Simulation summary

r2SCAN with HSE06's shift gives amorphous La50Nb19Si17Bi14 oxide (remark: a learned potential made the glass) a theoretical Tauc bandgap E_g of 4.14 eV and a refractive index at a wavelength of 633 nm of 2.042.
r2SCAN with HSE06's shift predicts that amorphous Si61Al39 oxynitride with 20% N (remark: a learned potential made the glass) has a theoretical Tauc bandgap E_g of 5.76 eV and a refractive index at a wavelength of 633 nm of 1.648.